{"formula": "LiNiWCl6", "sg": "#17", "case": "element: W", "xc": "PBEsol+U+V (U and V by linear response)", "maximum atomic moment m_max within PBEsol+U+V [Bohr magnetons]": 1.70}
{"formula": "Fe3VO6", "sg": "#7", "case": "element: Fe", "xc": "PBEsol+U+V (U and V by linear response)", "maximum atomic moment m_max within PBEsol+U+V [Bohr magnetons]": 3.84}